DFT results

Q: What does r²SCAN+rVV10 give for an N atom (in a molecule with no bond to the surface; bonded to C and W; one of 2 alike) of intact adsorbed W(NtBu)2(NMe2)2 on silanol-terminated SiO2 (α-cristobalite, (101) face) with 4.9 single ≡Si–OH sites per nm² (θ = 0.61 nm⁻²)?
A: The d_N-C is 1.44 angstrom, the d_N-W is 1.75 angstrom and the vertical position with respect to the top non-H surface atom prior to adsorption is 4.7 angstrom.